In-Ga-Zn oxide (amorphous, 5:1:3 metal atomic ratio), Zn atom (bonded to 4 O at 1.92 to 2.04 Å) (the highest in coupling of 3 such), defect-free, melt-quenched sample 5
functional: LAK on r²SCAN geometries
remark: such values missed their lab check; a learned potential made the glass
electric quadrupole interaction constant C_Q(⁶⁷Zn): 33.4 MHz

amorphous InZnO_x (In/Zn = 1/5), Zn atom (bonded to 4 O; 3.22 Å from the defect) at an O vacancy holding one H (charge -1; as H on metal; the missing O was bonded to 1 In and 3 Zn; nearest metals Zn at 1.8 Å, Zn at 2.0 Å, Zn at 2.2 Å, In at 2.7 Å and Zn at 3.0 Å)
functional: LAK on r²SCAN geometries
remark: such values missed their lab check; a learned potential made the glass; it may ionize in a larger cell; metals trap two of the electrons, and in HSE06 such forms are almost never as stable as charge +1; includes a lasting rearrangement of the glass
electric quadrupole interaction constant C_Q(⁶⁷Zn): 18.7 MHz

amorphous InZnO_x (In/Zn = 1/3), Zn atom (bonded to 4 O; 2.67 Å from the defect) at an O vacancy with one H 3.2 Å away (charge -1; as H on metal; the missing O was bonded to 4 Zn; the metals nearest to the vacant site are Zn at 1.5 Å, Zn at 1.6 Å, Zn at 2.0 Å, Zn at 2.7 Å and Zn at 3.2 Å)
functional: r2SCAN meta-GGA
remark: such values missed their lab check; a learned potential made the glass; it may ionize in a larger cell; metals trap two of the electrons, and in HSE06 such forms are almost never as stable as charge +1
electric quadrupole interaction constant C_Q(⁶⁷Zn): 30.0 MHz
quadrupole asymmetry parameter η: 0.68

In-Ga-Zn oxide (amorphous, 1:1:4 metal atomic ratio), Zn atom (bonded to 4 O; 2.54 Å from the defect) at interstitial H (charge -1; as a hydroxyl; nearest metals Zn at 2.3 Å, Zn at 2.5 Å, Zn at 2.5 Å, Zn at 2.6 Å and Zn at 2.9 Å)
functional: r2SCAN meta-GGA
remark: such values missed their lab check; a learned potential made the glass; metals trap two of the electrons, and in HSE06 such forms are almost never as stable as charge +1; includes a lasting rearrangement of the glass
electric quadrupole interaction constant C_Q(⁶⁷Zn): -9.9 MHz
quadrupole asymmetry parameter η: 0.77

In-Ga-Zn oxide (amorphous, 1:4:1 metal atomic ratio), Zn atom (neighbours O at 1.88, 1.93, 2.07 and 2.08 Å; nearest metal Ga at 2.85 Å; 2.22 Å from the defect) at an O vacancy (charge +2; the missing O was bonded to 1 In, 2 Ga and 1 Zn; nearest metals Ga at 1.9 Å, Zn at 2.2 Å, In at 2.3 Å, Ga at 2.4 Å and Ga at 3.5 Å)
functional: LAK on r²SCAN geometries
remark: such values missed their lab check; a learned potential made the glass; includes a lasting rearrangement of the glass
electric quadrupole interaction constant C_Q(⁶⁷Zn): 37.8 MHz
quadrupole asymmetry parameter η: 0.48

amorphous GaZnO_x (Ga/Zn = 1/2), Zn atom (bonded to 4 O at 1.91 to 2.09 Å), defect-free, melt-quenched sample 5
functional: r²SCAN with semicore states
remark: such values missed their lab check; a learned potential made the glass
electric quadrupole interaction constant C_Q(⁶⁷Zn): -14.8 MHz

amorphous InZnO_x (In/Zn = 1/2), Zn atom (bonded to 4 O at 1.93 to 2.00 Å), defect-free, melt-quenched sample 4
functional: r²SCAN with semicore states
remark: such values missed their lab check; a learned potential made the glass
electric quadrupole interaction constant C_Q(⁶⁷Zn): -13.8 MHz

In-Ga-Zn oxide (amorphous, 1:2:1 metal atomic ratio), Zn atom (bonded to 6 O at 1.99 to 2.36 Å), defect-free, melt-quenched sample 7
functional: r²SCAN with semicore states
remark: such values missed their lab check; a learned potential made the glass
electric quadrupole interaction constant C_Q(⁶⁷Zn): -22.1 MHz

amorphous Ga-Zn oxide (Ga:Zn = 1:1), Zn atom (bonded to 5 O; to 4 O without the defect; 2.66 Å from the defect) at interstitial H (charge -1; as a hydroxyl; nearest metals Zn at 2.5 Å, Ga at 2.6 Å, Ga at 2.6 Å, Zn at 2.7 Å and Zn at 2.9 Å)
functional: HSE06 on r²SCAN geometries
remark: such values missed their lab check; a learned potential made the glass; metals trap two of the electrons
electric quadrupole interaction constant C_Q(⁶⁷Zn): 19.9 MHz

In-Ga-Zn oxide (amorphous, 2:1:2 metal atomic ratio), Zn atom (bonded to 5 O at 1.96 to 2.17 Å), defect-free, melt-quenched sample 7
functional: r²SCAN with semicore states
remark: such values missed their lab check; a learned potential made the glass
electric quadrupole interaction constant C_Q(⁶⁷Zn): -9.5 MHz

In-Ga-Zn oxide (amorphous, 1:3:2 metal atomic ratio), Zn atom (bonded to 5 O; 3.46 Å from the defect) at interstitial H (charge -1; as H on metal; nearest metals Ga at 1.6 Å, Zn at 2.3 Å, Zn at 2.4 Å, Ga at 2.7 Å and Zn at 3.1 Å)
functional: HSE06 on r²SCAN geometries
remark: such values missed their lab check; a learned potential made the glass; usually not the lowest form at this charge
electric quadrupole interaction constant C_Q(⁶⁷Zn): -19.1 MHz

In-Ga-Zn oxide (amorphous, 1:1:2 metal atomic ratio), Zn atom (neighbours O at 1.92, 2.12 and 2.13 Å; H at 1.72 Å; nearest metal Zn at 2.97 Å; 1.72 Å from the defect) at an O vacancy with one H 4.3 Å away (charge -1; as H on metal; the missing O was bonded to 2 In and 2 Zn; the metals nearest to the vacant site are In at 1.7 Å, Zn at 1.9 Å, Zn at 2.0 Å, Zn at 2.6 Å and Zn at 3.3 Å)
functional: HSE06 on r²SCAN geometries
remark: such values missed their lab check; a learned potential made the glass; it may ionize in a larger cell; metals trap two of the electrons, and in HSE06 such forms are almost never as stable as charge +1; includes a lasting rearrangement of the glass
electric quadrupole interaction constant C_Q(⁶⁷Zn): -24.3 MHz
quadrupole asymmetry parameter η: 0.25

amorphous GaZnO_x (Ga/Zn = 1/5), Zn atom (bonded to 4 O; 3.98 Å from the defect) at an O vacancy holding two H (charge 0; as two H on metals; the missing O was bonded to 1 Ga and 3 Zn; nearest metals Zn at 1.6 Å, Ga at 2.0 Å, Zn at 2.2 Å, Zn at 2.3 Å and Ga at 3.3 Å)
functional: HSE06 on r²SCAN geometries
remark: such values missed their lab check; a learned potential made the glass
electric quadrupole interaction constant C_Q(⁶⁷Zn): 27.4 MHz

amorphous In-Ga-Zn oxide (In:Ga:Zn = 1:3:6), Zn atom (bonded to 4 O; 3.55 Å from the defect) at an O vacancy (charge 0; the missing O was bonded to 2 Ga and 2 Zn; nearest metals Ga at 1.5 Å, Zn at 1.6 Å, Zn at 2.3 Å, Ga at 2.7 Å and Ga at 3.5 Å)
functional: LAK on r²SCAN geometries
remark: such values missed their lab check; a learned potential made the glass; the sign means little, as η is near 1
electric quadrupole interaction constant C_Q(⁶⁷Zn): -16.1 MHz

In-Ga-Zn oxide (amorphous, 2:1:3 metal atomic ratio), Zn atom (bonded to 5 O; 3.95 Å from the defect) at an O vacancy (charge 0; the missing O was bonded to 1 In and 3 Zn; nearest metals In at 1.4 Å, Zn at 1.9 Å, Zn at 2.0 Å, Zn at 2.2 Å and Zn at 3.2 Å)
functional: HSE06 on r²SCAN geometries
remark: such values missed their lab check; a learned potential made the glass
electric quadrupole interaction constant C_Q(⁶⁷Zn): -31.9 MHz

amorphous InZnO_x (In/Zn = 1/1), Zn atom (bonded to 4 O at 1.93 to 2.00 Å), defect-free, melt-quenched sample 7
functional: r²SCAN with semicore states
remark: such values missed their lab check; a learned potential made the glass
electric quadrupole interaction constant C_Q(⁶⁷Zn): 16.7 MHz